1. MnPtO4 in P21/c: r²SCAN+U stiffness matrix element C11 329 GPa, stiffness matrix element C12 195 GPa, stiffness matrix element C13 146 GPa, stiffness matrix element C22 345 GPa, stiffness matrix element C23 189 GPa, stiffness matrix element C33 401 GPa
2. Sc2Ni3Si5 in Ibam: r²SCAN stiffness matrix element C11 229 GPa, stiffness matrix element C12 136 GPa, stiffness matrix element C13 110 GPa, stiffness matrix element C22 239 GPa, stiffness matrix element C23 102 GPa, stiffness matrix element C33 217 GPa
3. α-PbO2-type MnF2: r²SCAN+U stiffness matrix element C11 108 GPa, stiffness matrix element C12 75.4 GPa, stiffness matrix element C13 75.8 GPa, stiffness matrix element C22 101 GPa, stiffness matrix element C23 51.6 GPa, stiffness matrix element C33 120 GPa
4. Ti4Ta2NbMo2 in P-1: r²SCAN stiffness matrix element C24 7.9 GPa, stiffness matrix element C25 -8.0 GPa, stiffness matrix element C26 -3.4 GPa, stiffness matrix element C34 -6.3 GPa, stiffness matrix element C35 5.6 GPa, stiffness matrix element C36 -10.5 GPa
5. orthorhombic La4Pd3Si in Pmm2: r²SCAN stiffness matrix element C11 100 GPa, stiffness matrix element C12 59.6 GPa, stiffness matrix element C13 53.3 GPa, stiffness matrix element C22 85.6 GPa, stiffness matrix element C23 60.0 GPa, stiffness matrix element C33 76.3 GPa
6. Ca3AgSi3 in C2/m: r²SCAN stiffness matrix element C44 46.5 GPa, stiffness matrix element C55 41.9 GPa, stiffness matrix element C66 42.2 GPa, stiffness matrix element C15 4.0 GPa, stiffness matrix element C25 5.0 GPa, stiffness matrix element C35 8.5 GPa
7. orthorhombic HfMnFe in Imma: r²SCAN stiffness matrix element C44 82.5 GPa, stiffness matrix element C55 97.5 GPa, stiffness matrix element C66 73.2 GPa
8. monoclinic Fe3GeC in C2/c: r²SCAN stiffness matrix element C44 46.6 GPa, stiffness matrix element C55 70.4 GPa, stiffness matrix element C66 71.3 GPa, stiffness matrix element C15 27.9 GPa, stiffness matrix element C25 -10.9 GPa, stiffness matrix element C35 3.9 GPa
9. triclinic Bi6O5F8 in P1: r²SCAN stiffness matrix element C44 33.6 GPa, stiffness matrix element C55 42.1 GPa, stiffness matrix element C66 34.1 GPa, stiffness matrix element C14 -7.5 GPa, stiffness matrix element C15 -7.2 GPa, stiffness matrix element C16 -1.8 GPa
10. cubic SnGe7 in P-43m: r²SCAN stiffness matrix element C11 112 GPa, stiffness matrix element C12 41.5 GPa, stiffness matrix element C44 58.8 GPa
11. triclinic Bi4V2O11 in P-1: r²SCAN stiffness matrix element C24 8.4 GPa, stiffness matrix element C25 8.4 GPa, stiffness matrix element C26 -15.1 GPa, stiffness matrix element C34 11.7 GPa, stiffness matrix element C35 -3.3 GPa, stiffness matrix element C36 -6.5 GPa
12. monoclinic BaCO3: r²SCAN stiffness matrix element C46 -4.6 GPa
13. orthorhombic KLi2BO3 in Pnma: r²SCAN stiffness matrix element C44 20.9 GPa, stiffness matrix element C55 38.4 GPa, stiffness matrix element C66 22.0 GPa
14. orthorhombic Ba2GaAl3 in Pmm2: r²SCAN stiffness matrix element C11 88.3 GPa, stiffness matrix element C12 16.6 GPa, stiffness matrix element C13 26.5 GPa, stiffness matrix element C22 60.4 GPa, stiffness matrix element C23 16.0 GPa, stiffness matrix element C33 90.5 GPa
15. tetragonal TaPt6Ag in P4/mmm: r²SCAN stiffness matrix element C11 331 GPa, stiffness matrix element C12 197 GPa, stiffness matrix element C13 204 GPa, stiffness matrix element C33 319 GPa, stiffness matrix element C44 102 GPa, stiffness matrix element C66 98.8 GPa
16. tetragonal ThCo2As2 in P4/nmm: r²SCAN stiffness matrix element C11 254 GPa, stiffness matrix element C12 93.4 GPa, stiffness matrix element C13 116 GPa, stiffness matrix element C33 267 GPa, stiffness matrix element C44 93.9 GPa, stiffness matrix element C66 69.5 GPa
17. triclinic RbTaSiS5 in P-1: r²SCAN+rVV10 stiffness matrix element C44 22.3 GPa, stiffness matrix element C55 17.3 GPa, stiffness matrix element C66 8.8 GPa, stiffness matrix element C14 -3.9 GPa, stiffness matrix element C15 3.8 GPa, stiffness matrix element C16 -0.3 GPa
18. orthorhombic Sr2BiInS5 in Cmc2_1: r²SCAN+rVV10 stiffness matrix element C11 105 GPa, stiffness matrix element C12 28.4 GPa, stiffness matrix element C13 38.8 GPa, stiffness matrix element C22 68.3 GPa, stiffness matrix element C23 37.6 GPa, stiffness matrix element C33 69.7 GPa
19. monoclinic CsGa2P5O16 in Pc: r²SCAN stiffness matrix element C11 108 GPa, stiffness matrix element C12 35.0 GPa, stiffness matrix element C13 34.9 GPa, stiffness matrix element C22 129 GPa, stiffness matrix element C23 33.7 GPa, stiffness matrix element C33 120 GPa
20. orthorhombic Ir4ZnB3 in Pmmm: r²SCAN stiffness matrix element C11 575 GPa, stiffness matrix element C12 150 GPa, stiffness matrix element C13 167 GPa, stiffness matrix element C22 518 GPa, stiffness matrix element C23 182 GPa, stiffness matrix element C33 393 GPa
21. triclinic CsGeTaS5 in P-1: r²SCAN+rVV10 stiffness matrix element C11 89.9 GPa, stiffness matrix element C12 5.4 GPa, stiffness matrix element C13 16.5 GPa, stiffness matrix element C22 27.1 GPa, stiffness matrix element C23 18.8 GPa, stiffness matrix element C33 55.1 GPa
22. NiCr2GeO6 in R3: r²SCAN+U stiffness matrix element C15 7.6 GPa
23. tetragonal HfTiRh6 in P4/mmm: r²SCAN stiffness matrix element C11 439 GPa, stiffness matrix element C12 109 GPa, stiffness matrix element C13 190 GPa, stiffness matrix element C33 360 GPa, stiffness matrix element C44 169 GPa, stiffness matrix element C66 89.2 GPa
24. orthorhombic CaSn2S5 in Pmmn: r²SCAN+rVV10 (remark: elastically unstable) stiffness matrix element C11 92.0 GPa, stiffness matrix element C12 14.6 GPa, stiffness matrix element C13 10.4 GPa, stiffness matrix element C22 26.1 GPa, stiffness matrix element C23 4.0 GPa, stiffness matrix element C33 48.8 GPa
25. triclinic BaAg2GeTeSe3 in P1: r²SCAN+rVV10 stiffness matrix element C11 50.6 GPa, stiffness matrix element C12 28.5 GPa, stiffness matrix element C13 24.5 GPa, stiffness matrix element C22 51.7 GPa, stiffness matrix element C23 29.1 GPa, stiffness matrix element C33 72.6 GPa
26. trigonal ZnS in P3m1: r²SCAN stiffness matrix element C11 133 GPa, stiffness matrix element C12 57.0 GPa, stiffness matrix element C13 45.2 GPa, stiffness matrix element C33 146 GPa, stiffness matrix element C44 30.9 GPa, stiffness matrix element C14 -10.0 GPa
27. triclinic C8H7EuO9S in P-1: r²SCAN+rVV10 stiffness matrix element C45 -5.5 GPa, stiffness matrix element C46 0.0 GPa, stiffness matrix element C56 0.4 GPa
28. Ni3Sn(PO4)4 in Pm: r²SCAN+U stiffness matrix element C11 138 GPa, stiffness matrix element C12 16.7 GPa, stiffness matrix element C13 38.1 GPa, stiffness matrix element C22 158 GPa, stiffness matrix element C23 11.0 GPa, stiffness matrix element C33 144 GPa
29. Y6Ag5Al in Cmmm: r²SCAN stiffness matrix element C11 115 GPa, stiffness matrix element C12 42.2 GPa, stiffness matrix element C13 56.3 GPa, stiffness matrix element C22 115 GPa, stiffness matrix element C23 54.2 GPa, stiffness matrix element C33 102 GPa
30. LaSnSb2 in C2221: r²SCAN+rVV10 (remark: elastically unstable) stiffness matrix element C11 85.7 GPa, stiffness matrix element C12 43.5 GPa, stiffness matrix element C13 44.1 GPa, stiffness matrix element C22 68.4 GPa, stiffness matrix element C23 46.2 GPa, stiffness matrix element C33 75.8 GPa
31. clinopyroxene SrCoGe2O6: r²SCAN+U stiffness matrix element C44 49.9 GPa, stiffness matrix element C55 49.9 GPa, stiffness matrix element C66 58.4 GPa, stiffness matrix element C15 11.1 GPa, stiffness matrix element C25 6.0 GPa, stiffness matrix element C35 6.8 GPa
32. La2Pd2Au3 in C2/m: r²SCAN stiffness matrix element C46 -3.9 GPa